tetragonal ZnBeGe₂N₄ (I4̄) / optPBE-vdW / hole effective mass (harmonic mean over directions) 0.496 m0
K2AlH5 (P4/mmm) / LDA / hole effective mass (harmonic mean over directions) 0.737 m0 / Hill shear modulus 18.37 GPa / Young's modulus (Voigt–Reuss–Hill average) 44.27 GPa / second-order elastic constant C11 49.78 GPa / second-order elastic constant C12 1.69 GPa
monoclinic Ba₂SnPbO₆ (barium tin lead oxide) (C2/m) / LDA (remark: doubtful) / hole effective mass (harmonic mean over directions) 1.665 m0
CsGaSe2 (C2) / TASK (remark: doubtful) / hole effective mass (harmonic mean over directions) 1.859 m0
tetragonal Ca₂AlBiO₆ (calcium aluminum bismuth oxide) (I4/m) / TASK (remark: doubtful) / hole effective mass (harmonic mean over directions) 1.861 m0
YCuSnS3 (Ama2) / PBEsol / hole effective mass (harmonic mean over directions) 0.668 m0
orthorhombic Ga₃Al₂BP₆ (Pmm2) / PBEsol / hole effective mass (harmonic mean over directions) 0.284 m0 / Hill shear modulus 55.34 GPa / Young's modulus (Voigt–Reuss–Hill average) 138.8 GPa / ν_H 0.254 / Vickers hardness (empirical model) 8.356 GPa
triclinic GaAlZn₃CdNa₂Te₈ (P1) / PBEsol / hole effective mass (harmonic mean over directions) 0.327 m0 / Hill shear modulus 11.15 GPa / Young's modulus (Voigt–Reuss–Hill average) 30.33 GPa / ν_H 0.360 / longitudinal sound speed in the polycrystalline material 3.251 km s⁻¹
orthorhombic HfSi₂C₃ (Pmm2) / r2SCAN / hole effective mass (harmonic mean over directions) 1.137 m0
cubic AlAsO₄ (aluminum orthoarsenate) (Fd3̄m) / mBJ / hole effective mass (harmonic mean over directions) 1.940 m0
NaAu3TiTe4 (P-43m) / r2SCAN / hole effective mass (harmonic mean over directions) 0.309 m0
Be2Zn3CdSe2Te4 (C2) / r2SCAN / hole effective mass (harmonic mean over directions) 0.277 m0
La3AsO6 (R-3) / r2SCAN / hole effective mass (harmonic mean over directions) 2.626 m0 / largest normal-mode wavenumber at the simulation cell's Brillouin-zone center 489.1 cm⁻¹
Li2ThGeSe3S (Pm) / TASK / hole effective mass (harmonic mean over directions) 0.539 m0
trigonal ordered HfS₀.₅Se₁.₅ (P3̄m1) / r²SCAN+rVV10 / hole effective mass (harmonic mean over directions) 0.283 m0
monoclinic LiAg₂AsTe₂Se₂ (C2) / EV93 / hole effective mass (harmonic mean over directions) 0.304 m0
tetragonal LuYPSbO₈ (I4̄m2) / r2SCAN / hole effective mass (harmonic mean over directions) 4.514 m0
tetragonal InAg₂BSe₄ (I4̄) / r2SCAN / hole effective mass (harmonic mean over directions) 0.678 m0
orthorhombic TaYN₂O (Fmm2) / r2SCAN / hole effective mass (harmonic mean over directions) 0.474 m0
monoclinic Cd₂Ag₄Si₂Se₇S (Pm) / PBEsol / hole effective mass (harmonic mean over directions) 0.315 m0 / Hill shear modulus 15.45 GPa / Young's modulus (Voigt–Reuss–Hill average) 42.47 GPa / largest normal-mode wavenumber at the simulation cell's Brillouin-zone center 466.9 cm⁻¹ / mixing energy relative to Ag₂CdSiS₄ and Ag₂CdSiSe₄ in the Pmn21 structure -0.640 meV per atom / ν_H 0.374
monoclinic Y₂B₂O₄SeS (Cm) / PBEsol (remark: doubtful) / hole effective mass (harmonic mean over directions) 0.759 m0
rhombohedral ordered Cs₀.₅K₀.₅Br (R3̄m) / BLYP+D3 / hole effective mass (harmonic mean over directions) 1.587 m0 / Hill shear modulus 7.16 GPa / Young's modulus (Voigt–Reuss–Hill average) 18.36 GPa / second-order elastic constant C11 21.67 GPa / second-order elastic constant C12 8.06 GPa
orthorhombic In₂CdSiAs₂P₂ (Fmm2) / PBEsol / hole effective mass (harmonic mean over directions) 0.139 m0 / Hill shear modulus 32.02 GPa / Young's modulus (Voigt–Reuss–Hill average) 82.85 GPa / largest normal-mode wavenumber at the simulation cell's Brillouin-zone center 437.8 cm⁻¹ / mixing energy relative to CdIn₂SiAs₄ and CdIn₂SiP₄ in the I4̄2m structure 6.097 meV per atom / ν_H 0.294
hexagonal LiCuGa₂O₄ (lithium copper gallium oxide) (P6̄m2) / r2SCAN (remark: doubtful) / hole effective mass (harmonic mean over directions) 5.521 m0
cubic Cs₂SrCdCl₆ (cesium strontium cadmium chloride) (Fm3̄m) / mBEEF (remark: doubtful) / hole effective mass (harmonic mean over directions) 2.168 m0
rhombohedral CuScTe₂ (copper scandium telluride) (R3m) / r2SCAN / hole effective mass (harmonic mean over directions) 0.572 m0
tetragonal MgCdZn₂O₄ (magnesium cadmium zinc oxide) (I4̄m2) / TASK (remark: doubtful) / hole effective mass (harmonic mean over directions) 0.662 m0
monoclinic BaRbBO₃ (C2/m) / HSE06 (remark: doubtful) / hole effective mass (harmonic mean over directions) 3.875 m0
Cs2LiRhBr6 (P-3m1) / MN15-L (remark: doubtful) / hole effective mass (harmonic mean over directions) 2.947 m0
LiFeF4 (Cmmm) / MS1 / hole effective mass (harmonic mean over directions) 1.964 m0 / maximum local spin moment 4.264 Bohr magnetons
monoclinic MgCdZnO₃ (magnesium cadmium zinc oxide) (P2₁/m) / LDA / hole effective mass (harmonic mean over directions) 0.897 m0
CaSc2O4 (Fd-3m) / PBEsol / hole effective mass (harmonic mean over directions) 1.516 m0 / Hill shear modulus 50.77 GPa / Young's modulus (Voigt–Reuss–Hill average) 136.3 GPa / second-order elastic constant C11 181.6 GPa / second-order elastic constant C12 124.8 GPa